DFT results

Q: What does OFR2 give for a (100)-oriented film of YRh₂Ga₂ (film thickness ~8 Å, plane indexed on the ordered lattice)?
A: The N(E) within ~0.2 eV of E_F is 0.484 states/eV per atom.

Q: What does vdW-DF2 give for the (100) tetragonal CaNiO₃ surface in I4/mcm, tetragonal (thickness t = 10.1 Å) (remark: doubtful)?
A: The N(E) within ~0.2 eV of E_F is 0.617 states/eV per atom.